compound & symmetry & method & bulk modulus [GPa] & expt. \\
\hline
C15 CaIr$_{2}$ & Fd$\bar{3}$m, No. 227 & vdW-DF2 & 132 & - \\
fcc gold & - & DFT-PBEsol & 177 & bulk modulus 180 GPa (fcc) \\
TiTaN$_{2}$ & P3m1, No. 156 & SevenNet-l3i5 (machine-learned potential) & 218 & - \\
AgSe$_{3}$ & Im$\bar{3}$m, No. 229 & DFT-PBE & 70 & - \\